formula; space group; case; functional; remark; result
TaNi6Ga; P4/mmm; neutral tantalum monovacancy, relative to the pure elements, supercell of 32 atoms; PBEsol; -; defect formation enthalpy ΔH_f 3.96 eV
Sr2CuAsO; P21/m; -; PBEsol; -; E_f -1.49 eV per atom
Hf3MnIr2; P4/mmm; -; HSE06; -; calculated electronic band gap 0.00 eV
La2SnSe5; Pbam; -; PBEsol; -; atomic volume 24.8 Å^3/atom
BaSiP2O8; C2/m; tin-for-phosphorus substitution, 1 out of 8; vdW-DF2; -; "total spin moment m_s of the cell 1 Bohr magnetons; largest atomic spin magnetic moment 0.603 Bohr magnetons"
Zr2N2O; I4/mmm; neutral zirconium self-interstitial, 25-atom simulation cell; PBEsol; doubtful: the moment doesn't fit the electron count, so bands are partly filled on this k-mesh; "total spin moment m_s of the cell 1.375 Bohr magnetons; largest atomic spin magnetic moment 0.351 Bohr magnetons"
VB3; C2/m; (001) surface, 5.5 Å film; PBEsol+DMFT; -; "largest lasting magnetic moment of any d shell in the paramagnetic regime 0.112 Bohr magnetons; maximum short-time (τ = 0) d-shell moment 1.752 Bohr magnetons; ratio of the quasiparticle effective mass to the band mass 1.206"
GeSb4Se4; P-3m1; -; vdW-DF3-opt1; -; E_f -0.20 eV per atom
Mg2Pd6B; Fm-3m; -; PET-OMat-S (machine-learned potential); -; E_f -0.61 eV per atom
MoSi2O6; C2/c; -; r2SCAN; -; atomic volume 11.3 Å^3/atom
NiO2; R-3m; -; MACE-MPA-0+D3(BJ) (machine-learned potential); -; atomic volume 10.3 Å^3/atom
orthorhombic TlO4Cl; Pnma; (001) surface, 11.2 Å film; TASK; -; CBM depth below vacuum 0.88 eV
LaGd3Cd12; P-6m2; -; HISS; -; calculated electronic band gap 0.00 eV
Ga2PSb; Cm; -; HSE06; -; calculated smallest valence-to-conduction band gap at the same k-point 1.081 eV
Fe2Ir2O7; Fd-3m; -; PBEsol+DMFT; not the ground state; "largest lasting magnetic moment of any d shell in the paramagnetic regime 4.756 Bohr magnetons; maximum short-time (τ = 0) d-shell moment 4.783 Bohr magnetons"
Cs3IrH6(110); Fm-3m; 6.3 Å slab; PBEsol; -; CBM depth below vacuum 1.19 eV
LuScFe4C4; F222; -; PBEsol+DMFT; -; "largest lasting magnetic moment of any d shell in the paramagnetic regime 0.167 Bohr magnetons; maximum short-time (τ = 0) d-shell moment 1.693 Bohr magnetons; ratio of the quasiparticle effective mass to the band mass 1.207"
beta′-MoO3; -; hafnium-for-molybdenum substitution (site 2 of 2), 1 out of 8; PBEsol; doubtful; substitutional energy -0.20 eV
GeTi3O8; P2/m; hydrogen-for-oxygen substitution (site 1 of 4), 12.5% H doping; r2SCAN; -; "unit-cell parameter a 4.597 Å; lattice parameter b 2.920 Å; lattice parameter c 9.177 Å; ⟨d_NN⟩ (dopant site, 3-fold coordination) 2.052 Å; ΔV/V (per-atom volumes) 0.755 %"
Ba5Nb4O15; P-3m1; zirconium-for-niobium substitution (3-fold site), 1 out of 4; MN15-L; -; "total spin moment m_s of the cell 1 Bohr magnetons; largest atomic spin magnetic moment 0.336 Bohr magnetons"
YIrBi; P-62m; (10-10) surface, 6.6 Å film; MS0; -; work function 3.15 eV
cubic perovskite KTaO3; -; selenium-for-oxygen substitution, 1 out of 24; PBEsol; -; substitutional energy 5.88 eV
Cs2MnF5; P4/mmm; -; PBEsol+SOC; not the ground state; "largest atomic spin magnetic moment 3.639 Bohr magnetons; maximum on-site orbital magnetic moment (absolute value) 0.032 Bohr magnetons"
PtPdSi2(010); Pmc21; 12.0 Å slab; LDA; -; DOS within ~0.2 eV of E_F 0.475 states/eV per atom